Calculated properties

Q: What does CHGNet 0.3.0 (machine-learned potential) give for delta-TiN (at a pressure of 10 GPa)?
A: The longitudinal wave velocity of the polycrystalline aggregate is 8.752 km/s, the transverse wave speed c_T in a polycrystalline solid is 3.770 km/s and the θ_D from the mean sound velocity is 603.9 K.
Experiment gives TiN (B1, Fm-3m) at ambient pressure a Debye temperature of 636 K (calorimetric, computed per mole of metal atoms, not per mole of all atoms, low-temperature specific heat). Experiment gives TiN (Fm-3m) at ambient pressure a longitudinal speed of sound of 9.4 km/s (Brillouin scattering) and a transverse speed of sound of 5.72 km/s (Brillouin scattering).

Task: estimate the DFT (PBE) result for cubic SnMg4SiO8 (F-43m, cubic).
Answer: a-axis length 8.433 Å, calculated density 4.120 g/cm³ and mean distance to the closest neighbouring atom 1.887 Å